Computed values

We ran BLYP on an atomically thin sheet of ordered Hf₀.₅Zr₀.₅SnN₂Cl₂ and found that its ionization energy is 7.03 eV.

When a sheet of Sn2SSe3 (P21/m) (3 layers) is calculated with PBE0@PBE (remark: doubtful), the ionization energy is 6.97 eV.

When the (110) facet of CuAlTe₂ (I4̄2d, no. 122) (thickness t = 6.5 Å) is calculated with PBE, the ionization energy is 5.14 eV.

In the lab, GaN (P63mc) shows an ionisation energy of 7.5 eV (p-type; sum of electron affinity and band gap). We ran HSE06@PBE on the (110) facet of cubic GaN (thickness t = 6.4 Å) and found that its ionization energy is 6.69 eV.

We ran revPBE on the (010) surface of Li2AgCl3 (Immm) (7.9 Å film) and found that its ionization energy is 5.59 eV.

When the (112̄0) facet of BaCd₂SbBi (P3m1, no. 156) (thickness t = 4.9 Å) is calculated with revPBE, the ionization energy is 3.78 eV.

We ran r²SCAN+D3(BJ) on the (112̄0) facet of ordered Cd₀.₅Zn₀.₅Te (P3m1, no. 156) (thickness t = 11.0 Å) and found that its ionization energy is 5.54 eV.

We ran LDA on a (001) thin film of SnSe (~12 Å thick, outermost Se replaced by S) and found that its ionization energy is 4.61 eV.

We ran PBE on the (100) surface of Sn2SiGe3 (Imm2) (4.2 Å film, hydrogen-capped) and found that its ionization energy is 4.80 eV.

When a sheet of Mo2SSe3 (Pmn21) (1 layer) is calculated with LDA (remark: doubtful), the ionization energy is 5.89 eV.

When the (112̄0) facet of InGa₂As₂Bi (P3m1, no. 156) (thickness t = 4.3 Å) is calculated with PBEsol, the ionization energy is 4.88 eV.

We ran r²SCAN+D3(BJ) on an atomically thin sheet of ordered W₀.₅Mo₀.₅Se₂ (C2/m, no. 12) (1L) and found that its ionization energy is 5.43 eV.